At the r2SCAN+rVV10 level, the reaction O-Zr(C5H5)(NMe2)2* → O-ZrH(C5H5)(NMe2)* + MeN=CH2 (β-hydride elimination; following O-H* + ZrCp(NMe2)3 → O-Zr(C5H5)(NMe2)2* + HNMe2; the grafted Zr is bonded to one O of the surface) on α-cristobalite SiO2(101) with 4.9 single silanols per nm² (1.63 nm² cell) shows a R(Zr-H) in the transition-state geometry, new bond of 1.88 angstrom, a transition-state interatomic distance of the C–H bond broken in the reaction of 2.10 angstrom, a transition-state interatomic distance of the Zr–N bond broken in the reaction of 3.09 angstrom and a lower bound on the imaginary vibrational wavenumber of the transition state of 44 cm-1.